formula & case & theory & distance between the Al and Cl atoms that become bonded in the reaction [Å] & Al-Cl MBO (bond formed on reaction) \\
\hline
gas-phase ligand-exchange intermediate (reactants AlCl3 + AlH3, products AlHCl2 + AlH2Cl) & singlet, both breaking and forming bonds present & ωB97X-D3(BJ) & 2.31 & 0.61 \\